Simulation summary

Crystal; Symmetry; Method; Small-sphere absorption in water over the 400–700 nm range [μm²/μm³]; Small-sphere absorption in water over the 700–1350 nm range [μm²/μm³]
Sc4Pt7Ga6; Im-3m; r2SCAN meta-GGA; 13; 3.5
YRuPtGe2; I-4m2, no. 119; r2SCAN meta-GGA; 17; 5.7
La2Ni4SnSb3; P-4m2, no. 115; r2SCAN meta-GGA; 17; 7.8
Hf6GeSb2; P-62m; r2SCAN meta-GGA; 17; 3.4
Sn6As2Te3Se; C2/m, no. 12; r²SCAN+rVV10; 8.2; 2.1
BaPdCuSi2; I-4m2; r2SCAN meta-GGA; 24; 7.8
SrCu6Sb2; P4/mmm, no. 123; r2SCAN meta-GGA; 22; 9.0
Ru2WAl; Fm-3m, no. 225; r2SCAN meta-GGA; 4.6; 4.2
MgZr4Rh5; P4/mmm, no. 123; r2SCAN meta-GGA; 16; 6.5
Ni3AuN; Pmmm, no. 47; r2SCAN meta-GGA; 17; 4.7
Lu5Pt3; P63/mcm, no. 193; r2SCAN meta-GGA; 21; 4.7
AuSn2; Pbca; r2SCAN meta-GGA; 9.4; 2.9
YIn3Te4; R-3m, no. 166; r²SCAN+rVV10; 6.9; 5.0
Ti2Fe2Rh2InAl; P-4m2, no. 115; r2SCAN meta-GGA; 11; 4.8
Sr2AuGeSi2; Fmmm, no. 69; r2SCAN meta-GGA; 11; 5.8
BaAg3Si; I4mm, no. 107; r2SCAN meta-GGA; 20; 6.3
LaNi2Ge; P63/mmc, no. 194; r2SCAN meta-GGA; 21; 6.9
Ti3Cu2Ga; P4/mmm, no. 123; r2SCAN meta-GGA; 16; 6.4
YSc2Ru2; P4/mbm; r2SCAN meta-GGA; 12; 3.9
CaRh5As2; Immm, no. 71; r2SCAN meta-GGA; 16; 4.6
La3Mg2Au3In; Amm2; r2SCAN meta-GGA; 22; 5.0
CoAuTe4; C2/m, no. 12; r²SCAN+rVV10; 15; 3.3
Ta2Co2Zn; P4/mbm, no. 127; r2SCAN meta-GGA; 9.2; 4.4
LaAuIn2; Cmcm, no. 63; r2SCAN meta-GGA; 14; 3.8